Formula & Space group & Case & Functional & Remark & Result \\
\hline
TaMnIr$_{2}$ & Pmmm & at 6 GPa & PBEsol & not the ground state & lattice parameter along the a axis 3.741 angstrom; lattice constant b 3.845 angstrom; c-axis length 3.857 angstrom; ρ$_{calc}$ 18.57 g/cm3; mean distance to the closest neighbouring atom 2.682 angstrom; shortest Mn nearest-neighbour distance 2.682 angstrom \\
BaCaCu$_{8}$P$_{4}$ & C2/m & +1.5% biaxial strain in the (100) plane & HSE06 & - & calculated E$_{g}$ 0.0 eV \\